DFT results

Within DFT (PBEsol), a Hg substitutional on Au (HgAu) in K₃NaAu₂Sb₂ (No. 6) (1/8 substitution) (remark: doubtful) is found to have a substitution energy of 0.60 eV. Within r2SCAN meta-GGA, an In substitutional on Sn (InSn) in SnGeSi₁₀ (No. 156) (1/4 substitution) (remark: doubtful) is found to have a substitution energy of 0.18 eV. An Al substitutional on In (AlIn) in TiAuIn₂ (No. 123) (1/16 substitution) was studied in DFT (PBEsol), where its substitution energy equals -0.35 eV. Within r2SCAN meta-GGA, a Rh substitutional on Si (RhSi) (site 2 of 2) in 4H-silicon carbide (1/16 substitution) is found to have a substitution energy of 4.29 eV. Within MACE-MPA-0+D3(BJ) (machine-learned potential), As substituting for N (next to 4 Ga) in Ga4AlN5 (Imm2) (1 in 25) is found to have a substitution energy of 3.60 eV. A Nb substitutional on Ta (Nb_Ta) (site 2 of 2) in Ta₃Ti₂VC₆ (No. 2) (1/6 substitution) was studied in AM05 (remark: doubtful: it includes the strain energy of another functional's geometry), where its substitution energy equals 0.18 eV. Within HSE06 hybrid DFT, an In substitutional on Zn (InZn) (site 2 of 3) in zinc silicate-V (1/8 substitution) (remark: doubtful: it includes the strain energy of another functional's geometry) is found to have a substitution energy of 2.48 eV. Within HSE06 hybrid DFT, a Bi substitutional on Sn (BiSn) in Sc₃SnO (No. 12) (1/6 substitution) is found to have a substitution energy of 0.71 eV. Within r2SCAN+SOC, a Sc substitutional on Ti (ScTi) in TiAgZn₆ (No. 123) (1/4 substitution) (remark: doubtful: it includes the strain energy of another functional's geometry) is found to have a substitution energy of -0.38 eV. Within DFT-LDA, a Se substitutional on As (SeAs) in Sc₂AsSb (No. 123) (1/8 substitution) is found to have a substitution energy of -1.07 eV. Within HSE06 hybrid DFT, P substituting for N in Zr2InN (P63/mmc) (1 in 8) is found to have a substitution energy of 1.61 eV. Within r2SCAN meta-GGA, a K substitutional on Ba (KBa) in BaYB₁₂ (No. 225) (1/4 substitution) is found to have a substitution energy of 1.57 eV. A Pd substitutional on Pt (PdPt) in Pt₃In₂ (No. 194) (1/24 substitution) was studied in OFR2 (remark: doubtful: it includes the strain energy of another functional's geometry), where its substitution energy equals -0.05 eV. Within DFT (PBEsol), a Zn substitutional on Al (ZnAl) in NiCuAl₂ (No. 225) (1/16 substitution) is found to have a substitution energy of 0.45 eV. Ga substituting for Zn (site 1 of 3) in CdZn5Se6 (C222) (1 in 10) was studied in r2SCAN meta-GGA (remark: doubtful), where its substitution energy equals 1.47 eV. An In substitutional on Zn (InZn) in LiNbO3-type zinc metatitanate (No. 161) (1/8 substitution) was studied in r2SCAN+rVV10, where its substitution energy equals 1.19 eV. Within HSE06 hybrid DFT, a Co substitutional on Pd (CoPd) (4-fold site) in Y₂Pd₃ZnSi₄ (No. 115) (1/12 substitution) is found to have a substitution energy of 1.85 eV. Hg substituting for Zn in SrCa2ZnO4 (Cmcm) (1 in 4) was studied in PET-MAD-S 1.6 (machine-learned potential), where its substitution energy equals 3.40 eV. Within r2SCAN meta-GGA, an Ag substitutional on Mg (AgMg) in MgY₂Te₄ (No. 141) (1/4 substitution) is found to have a substitution energy of 2.41 eV. A Sn substitutional on Fe (SnFe) in CsCl-type iron monoaluminide (1/16 substitution) was studied in DFT (PBEsol), where its substitution energy equals 2.13 eV. Within r2SCAN+SOC, a B substitutional on Se (BSe) in rock-salt scandium monoselenide (No. 225) (1/16 substitution) (remark: doubtful) is found to have a substitution energy of 1.31 eV. Within r2SCAN meta-GGA, a Ga substitutional on Hg (GaHg) in mercury polonide (HgPo) (No. 152) (1/12 substitution) is found to have a substitution energy of 0.28 eV. An Au substitutional on Sn (AuSn) in PbSnS₂ (No. 2) (1/8 substitution) was studied in AM05 (remark: doubtful: it includes the strain energy of another functional's geometry), where its substitution energy equals 1.29 eV. Within r2SCAN meta-GGA, a Zn substitutional on Fe (ZnFe) in FeIr₄ (No. 12) (1/6 substitution) is found to have a substitution energy of 0.10 eV.